Calculated properties

B2 S6 Sn3 [R-3m, rhombohedral] was studied in GGA-PBEsol, where its ΔEf equals -0.29 eV atom⁻¹.